First-principles data

| Compound | System | Theory | Remark | Result |
|---|---|---|---|---|
| vacancy on an O site in a stack of m-HfO2(010) with TiN(001) electrodes on both sides | 9.5 angstrom from the electrode's outer atomic plane at interface no. 1, inside monoclinic HfO2, bonding partners 4 Hf, 9.4×10¹³ per square centimetre | LAK | one site in one model | charge state at the electrode's Fermi level 0.00 e; number of Bader electrons that the electrode gains from the defect -0.01 |
| interstitial H in a stack of amorphous ZrO2 between TiN(001) electrodes with 5.2 extra O per nm² | at interface 1, 8.1 Å from the electrode's outer plane, in amorphous ZrO2, 8.6×10¹³ per cm² | DFT (r2SCAN) | one site in one model | charge state at the electrode's Fermi level 1 e; number of Bader electrons that the electrode gains from the defect 0.33; Bader charge of the H atom 0.58 e; length of the H atom's shortest bond, to O 0.970 Å |